- Cs2KInI4 in P2/m: r²SCAN+rVV10 shifted to the HSE06 gap onset of direct absorption at 1 per μm 3.70 eV, calculated onset above band gap 0.18 eV, onset of direct absorption at 10 per μm 4.10 eV, direct absorption at 589 nm 0.00 per μm, efficiency of an ideal solar cell 0.5 μm thick by direct absorption 0.5 %
- CaScZn2 in P4/mmm: r2SCAN volume 20.9 Å³ per atom
- tetragonal La4AuIn3 in P4/mmm: r2SCAN plasma frequency 3.46 eV, rms Fermi velocity 4.03 ×10⁵ m/s, resistivity times mean free path 20.4 ×10⁻¹⁶ Ω m², lowest plasma frequency 3.35 eV, highest plasma frequency 3.67 eV, resistivity times mean free path along best axis 18.1 ×10⁻¹⁶ Ω m²
- triclinic C12H10BiCl3N2 in P-1: r²SCAN+rVV10 elastic constant (C45) -1.2 GPa, elastic constant (C46) 1.9 GPa, elastic constant (C56) -0.5 GPa